Simulation summary

- wurtzite-derived Zn2PN3, +2% biaxial strain in the (001) plane: DFT (r2SCAN) volume 10.7 Å³/atom
- NiLaLi2 [Cmcm]: PET-OMat-S (machine-learned potential) (remark: doubtful: it relaxed to a cell whose proportions differ from the given one's by over 8%) lowest optical phonon at the zone centre (negative if imaginary) 45.78 cm⁻¹